[r2SCAN meta-GGA] Fe3 Rh4 Zn1 [R-3m]: unscreened Drude plasma energy = 4.51 eV, lowest principal unscreened plasma frequency = 4.42 eV, solar absorptance of an opaque sample = 41 %, visible light transmission (VLT) through a 10 nm film = 14 %, width of the photon-energy range with hyperbolic dispersion = 0.00 eV, mean interband ε″ (800–2500 nm) = 24
[r2SCAN meta-GGA] Ge1 Pt6 Rh1 [Fmmm]: unscreened Drude plasma energy = 4.22 eV, lowest principal unscreened plasma frequency = 3.53 eV, localised surface plasmon Q factor (−ε1/ε2) for 633 nm light = 0.70, solar absorptance of an opaque sample = 27 %, visible light transmission (VLT) through a 10 nm film = 17 %, width of the photon-energy range with hyperbolic dispersion = 0.00 eV
[r2SCAN meta-GGA] Ni1 Sc6 Sn2 [P-62m]: unscreened Drude plasma energy = 3.10 eV, lowest principal unscreened plasma frequency = 1.48 eV, lowest plasmon energy = 14.11 eV, solar absorptance of an opaque sample = 50 %, visible light transmission (VLT) through a 10 nm film = 32 %, width of the photon-energy range with hyperbolic dispersion = 0.00 eV
[r2SCAN meta-GGA] Ag2 Co1 La3 [Cmmm]: unscreened Drude plasma energy = 2.93 eV, lowest principal unscreened plasma frequency = 2.85 eV, lowest plasmon energy = 10.57 eV, localised surface plasmon Q factor (−ε1/ε2) for 633 nm light = 0.34, solar absorptance of an opaque sample = 37 %, visible light transmission (VLT) through a 10 nm film = 26 %
[r2SCAN meta-GGA] Al3 La2 Pt4 Sn1 [P-4m2]: unscreened Drude plasma energy = 4.40 eV, lowest principal unscreened plasma frequency = 2.70 eV, lowest plasmon energy = 13.49 eV, localised surface plasmon Q factor (−ε1/ε2) for 633 nm light = 0.41, solar absorptance of an opaque sample = 38 %, visible light transmission (VLT) through a 10 nm film = 33 %
[r2SCAN meta-GGA] In7 Mg4 Sn1 [P-1]: unscreened Drude plasma energy = 6.67 eV, lowest principal unscreened plasma frequency = 6.50 eV, lowest plasmon energy = 11.53 eV, localised surface plasmon Q factor (−ε1/ε2) for 633 nm light = 2.0, solar absorptance of an opaque sample = 12 %, visible light transmission (VLT) through a 10 nm film = 13 %
[r2SCAN meta-GGA] Mg1 Pt4 Sc3 [P4/mmm]: unscreened Drude plasma energy = 6.90 eV, lowest plasmon energy = 11.88 eV, localised surface plasmon Q factor (−ε1/ε2) for 633 nm light = 1.5, solar absorptance of an opaque sample = 29 %, visible light transmission (VLT) through a 10 nm film = 57 %, width of the photon-energy range with hyperbolic dispersion = 0.00 eV
[r2SCAN meta-GGA] Ag2 Ru1 Y2 [I4/mmm]: unscreened Drude plasma energy = 3.60 eV, lowest principal unscreened plasma frequency = 3.35 eV, lowest plasmon energy = 10.68 eV, localised surface plasmon Q factor (−ε1/ε2) for 633 nm light = 0.20, solar absorptance of an opaque sample = 42 %, visible light transmission (VLT) through a 10 nm film = 31 %
[r2SCAN meta-GGA] Cr1 Mn4 Ta1 [F-43m]: unscreened Drude plasma energy = 2.02 eV, lowest plasmon energy = 16.75 eV, solar absorptance of an opaque sample = 39 %, visible light transmission (VLT) through a 10 nm film = 17 %, mean interband ε″ (800–2500 nm) = 53
[r2SCAN meta-GGA] Mg4Ga [Imma]: unscreened Drude plasma energy = 6.33 eV, lowest principal unscreened plasma frequency = 5.98 eV, lowest plasmon energy = 11.82 eV, localised surface plasmon Q factor (−ε1/ε2) for 633 nm light = 1.5, solar absorptance of an opaque sample = 16 %, visible light transmission (VLT) through a 10 nm film = 15 %
[r2SCAN meta-GGA] Ca1 Ga4 Sc3 [P4/mmm]: unscreened Drude plasma energy = 4.20 eV, lowest principal unscreened plasma frequency = 4.13 eV, lowest plasmon energy = 13.84 eV, solar absorptance of an opaque sample = 43 %, visible light transmission (VLT) through a 10 nm film = 18 %, width of the photon-energy range with hyperbolic dispersion = 0.00 eV
[r2SCAN meta-GGA] Sr3Zn4Ge4 [Immm]: unscreened Drude plasma energy = 2.14 eV, lowest principal unscreened plasma frequency = 1.14 eV, lowest plasmon energy = 13.13 eV, solar absorptance of an opaque sample = 47 %, visible light transmission (VLT) through a 10 nm film = 13 %, width of the photon-energy range with hyperbolic dispersion = 0.00 eV